{"formula": "tetragonal Br6K2Ti", "sg": "I4/m, #87", "xc": "PBEsol", "shear modulus (VRH average) [GPa]": 4.98, "Hill Young's modulus EH [GPa]": 13.29, "C11 [GPa]": 23.44, "C12 [GPa]": 5.06, "C13 [GPa]": 11.04}
{"formula": "rhombohedral AuCd5Ga4", "sg": "R-3m, #166", "xc": "PET-MAD-S 1.6 (machine-learned potential)", "shear modulus (VRH average) [GPa]": 8.28, "Hill Young's modulus EH [GPa]": 23.74, "C11 [GPa]": 77.27, "C12 [GPa]": 57.44, "C13 [GPa]": 53.31, "C33 [GPa]": 60.65}
{"formula": "tetragonal O5Pd2Y2", "sg": "P42/m, #84", "case": "at the lattice parameters of Y2Co2O5", "xc": "PET-OMat-S (machine-learned potential)", "shear modulus (VRH average) [GPa]": 63.65, "Hill Young's modulus EH [GPa]": 172.9, "C11 [GPa]": 286.0, "C12 [GPa]": 142.6, "C13 [GPa]": 149.9, "C33 [GPa]": 387.9}
{"formula": "tetragonal Ba2BrGaO3", "sg": "P4/nmm, #129", "xc": "MACE-MPA-0 (machine-learned potential)", "remark": "doubtful: the cell is unstable against strain in DFT", "shear modulus (VRH average) [GPa]": 16.79, "Hill Young's modulus EH [GPa]": 40.98, "C11 [GPa]": 84.81, "C12 [GPa]": 46.05, "C13 [GPa]": 5.66, "C33 [GPa]": 17.22}
{"formula": "tetragonal Fe2HfRu2Ti2Zr", "sg": "P-4m2, #115", "xc": "SevenNet-l3i5 (machine-learned potential)", "shear modulus (VRH average) [GPa]": 34.39, "Hill Young's modulus EH [GPa]": 97.21, "C11 [GPa]": 232.0, "C12 [GPa]": 169.5, "C13 [GPa]": 160.3, "C33 [GPa]": 241.0}
{"formula": "tetragonal As2Si2TaV", "sg": "P4mm, #99", "xc": "PET-OMAD-S (machine-learned potential)", "shear modulus (VRH average) [GPa]": 106.8, "Hill Young's modulus EH [GPa]": 260.9, "C11 [GPa]": 258.3, "C12 [GPa]": 113.6, "C13 [GPa]": 88.18, "C33 [GPa]": 310.6}
{"formula": "Mn4Co3Fe", "sg": "P4/mmm", "xc": "MEAM (force field)", "shear modulus (VRH average) [GPa]": 40.53, "Hill Young's modulus EH [GPa]": 112.7, "C11 [GPa]": 181.8, "C12 [GPa]": 171.7, "C13 [GPa]": 157.5, "C33 [GPa]": 207.4}
{"formula": "rhombohedral CaCo3Ge3O12Si", "sg": "R-3, #148", "xc": "PBEsol", "shear modulus (VRH average) [GPa]": 104.7, "Hill Young's modulus EH [GPa]": 271.7, "C11 [GPa]": 388.8, "C12 [GPa]": 143.2, "C13 [GPa]": 142.6, "C33 [GPa]": 381.3}
{"formula": "MnIrZn4", "sg": "C2/m", "xc": "SevenNet-0 (machine-learned potential)", "shear modulus (VRH average) [GPa]": 43.31, "Hill Young's modulus EH [GPa]": 116.4, "Poisson's ratio from the Hill-averaged bulk and shear moduli": 0.344, "longitudinal sound speed in the polycrystalline material [km/s]": 4.211, "transverse sound velocity vt of the polycrystalline aggregate [km/s]": 2.053, "θD^el [K]": 286.9}
{"formula": "tetragonal Li4Lu", "sg": "I4/m, #87", "xc": "PET-OMAD-S (machine-learned potential)", "shear modulus (VRH average) [GPa]": 9.47, "Hill Young's modulus EH [GPa]": 24.13, "C11 [GPa]": 30.59, "C12 [GPa]": 6.85, "C13 [GPa]": 11.23, "C33 [GPa]": 45.28}
{"formula": "trigonal Au2CaGa2Sr", "sg": "P-3m1, #164", "xc": "PET-OMAD-S (machine-learned potential)", "shear modulus (VRH average) [GPa]": 25.95, "Hill Young's modulus EH [GPa]": 67.62, "C11 [GPa]": 118.4, "C12 [GPa]": 50.24, "C13 [GPa]": 40.50, "C33 [GPa]": 57.15}
{"formula": "rhombohedral BiISr2", "sg": "R-3m, #166", "xc": "MACE-MPA-0 (machine-learned potential)", "shear modulus (VRH average) [GPa]": 12.51, "Hill Young's modulus EH [GPa]": 30.46, "C11 [GPa]": 39.56, "C12 [GPa]": 13.41, "C13 [GPa]": 8.32, "C33 [GPa]": 26.99}
{"formula": "rhombohedral Al2Fe5", "sg": "R-3m, #166", "xc": "EAM (force field)", "shear modulus (VRH average) [GPa]": 70.04, "Hill Young's modulus EH [GPa]": 180.5, "C11 [GPa]": 244.0, "C12 [GPa]": 98.19, "C13 [GPa]": 82.52, "C33 [GPa]": 267.3}
{"formula": "monoclinic Nb4Ta2Ti", "sg": "C2/m, #12", "xc": "PET-OMAD-S (machine-learned potential)", "shear modulus (VRH average) [GPa]": 19.63, "Hill Young's modulus EH [GPa]": 56.38, "Poisson's ratio from the Hill-averaged bulk and shear moduli": 0.436, "longitudinal sound speed in the polycrystalline material [km/s]": 4.033, "transverse sound velocity vt of the polycrystalline aggregate [km/s]": 1.357, "θD^el [K]": 177.4}
{"formula": "tetragonal CuNiTi4", "sg": "P4/mmm, #123", "xc": "EAM (force field)", "remark": "doubtful: it relaxed to a cell whose proportions differ from the given one's by over 8%", "shear modulus (VRH average) [GPa]": 37.14, "Hill Young's modulus EH [GPa]": 100.5, "C11 [GPa]": 128.6, "C12 [GPa]": 104.2, "C13 [GPa]": 108.3, "C33 [GPa]": 131.4}
{"formula": "orthorhombic Al5Ru6Ta", "sg": "Cmmm, #65", "xc": "MACE-MPA-0 (machine-learned potential)", "shear modulus (VRH average) [GPa]": 125.8, "Hill Young's modulus EH [GPa]": 316.6, "Poisson's ratio from the Hill-averaged bulk and shear moduli": 0.259, "longitudinal sound speed in the polycrystalline material [km/s]": 6.526, "transverse sound velocity vt of the polycrystalline aggregate [km/s]": 3.724, "θD^el [K]": 510.4}
{"formula": "tetragonal Cr7Pt", "sg": "I4/mmm, #139", "xc": "MACE-MPA-0 (machine-learned potential)", "shear modulus (VRH average) [GPa]": 85.11, "Hill Young's modulus EH [GPa]": 220.3, "C11 [GPa]": 283.9, "C12 [GPa]": 119.7, "C13 [GPa]": 134.5, "C33 [GPa]": 261.6}
{"formula": "fluorite NpO2", "xc": "r2SCAN", "remark": "doubtful", "shear modulus (VRH average) [GPa]": 69.14, "Hill Young's modulus EH [GPa]": 187.1, "C11 [GPa]": 395.4, "C12 [GPa]": 121.2, "C44 [GPa]": 42.07, "Poisson's ratio from the Hill-averaged bulk and shear moduli": 0.353}
{"formula": "LiCoFeO3", "sg": "C2", "xc": "rigid-ion Morse (force field)", "remark": "doubtful", "shear modulus (VRH average) [GPa]": 106.9, "Hill Young's modulus EH [GPa]": 267.6, "maximum zone-centre phonon frequency ω_max of the modelled cell [1/cm]": 754.5, "Poisson's ratio from the Hill-averaged bulk and shear moduli": 0.252, "longitudinal sound speed in the polycrystalline material [km/s]": 7.766, "transverse sound velocity vt of the polycrystalline aggregate [km/s]": 4.473}
{"formula": "rhombohedral F6InTl", "sg": "R-3, #148", "xc": "PBEsol", "shear modulus (VRH average) [GPa]": 16.24, "Hill Young's modulus EH [GPa]": 37.36, "C11 [GPa]": 32.76, "C12 [GPa]": -3.05, "C13 [GPa]": 19.98}
{"formula": "orthorhombic Co2Cu4MnPt", "sg": "Fmm2, #42", "xc": "MACE-MPA-0 (machine-learned potential)", "shear modulus (VRH average) [GPa]": 59.54, "Hill Young's modulus EH [GPa]": 157.5, "Poisson's ratio from the Hill-averaged bulk and shear moduli": 0.323, "longitudinal sound speed in the polycrystalline material [km/s]": 4.705, "transverse sound velocity vt of the polycrystalline aggregate [km/s]": 2.409, "θD^el [K]": 345.4}
{"formula": "In3AlGa2As3Sb3", "sg": "P31m", "xc": "PBEsol", "shear modulus (VRH average) [GPa]": 27.31, "Hill Young's modulus EH [GPa]": 70.06, "C11 [GPa]": 93.97, "C12 [GPa]": 38.41, "C13 [GPa]": 26.63, "C33 [GPa]": 112.0}
{"formula": "Ti2VPtN", "sg": "P4/mmm", "xc": "PET-OMAD-S (machine-learned potential)", "shear modulus (VRH average) [GPa]": 88.52, "Hill Young's modulus EH [GPa]": 233.1, "C11 [GPa]": 349.1, "C12 [GPa]": 129.2, "C13 [GPa]": 138.6, "C33 [GPa]": 402.1}
{"formula": "orthorhombic C4CrMo2W", "sg": "Imm2, #44", "case": "Imm2 configuration, 67% heteroatomic pairs", "xc": "MACE-MPA-0 (machine-learned potential)", "shear modulus (VRH average) [GPa]": 171.1, "Hill Young's modulus EH [GPa]": 444.5, "maximum zone-centre phonon frequency ω_max of the modelled cell [1/cm]": 605.5, "energy per atom referenced to the Amm2 atomic arrangement [meV per atom]": -0.898, "Poisson's ratio from the Hill-averaged bulk and shear moduli": 0.299, "longitudinal sound speed in the polycrystalline material [km/s]": 7.729}